| crystal | space group | method | thin-film extinction coefficient (k) at λ = 365 nm | film refractive index at 365 nm |
|---|---|---|---|---|
| LiCaTiTaO$_{6}$ | #86 | r2SCAN with the gap of HSE06, with independent particles | 0.00 | 2.44 |